Crystal	Symmetry	Case	Theory	Remark	Highest Γ-point phonon frequency [1/cm]
trigonal InAl2N3	P-3m1	at p = 6 GPa	PBEsol	without LO-TO splitting	722